Calculated properties

NdIr2Ge2 (#129) by HISS → magnetization M 0.62 μB per atom
NiCo2Ge2 (11-20) (#187), 7.7 Å film by PBEsol (remark: not the ground state) → magnetization M 0.36 μB per atom
Hf2VS4Te2 (#12) by BEEF-vdW → magnetization M 0.17 μB per atom
CaMnSb2 (P4/nmm) by PBEsol (remark: not the ground state) → magnetization M 0.77 μB per atom
Pt4Ni4Ga, (100)-oriented film, about 8 Å thick (on the ordered crystal's own axes), with Co for the outermost Ni by r2SCAN → magnetization M 0.69 μB per atom
YMoO3 (Pnma), (001) surface, 10.4 Å film by PBEsol (remark: not the ground state; doubtful) → magnetization M 0.03 μB per atom
BaMnPtO6 (P312), (11-20) surface, 5.1 Å film by BLYP → magnetization M 0.11 μB per atom
Hf2Ti2VSe10 (#12), atomically thin sheet, 1 layer by rVV10 → magnetization M 0.09 μB per atom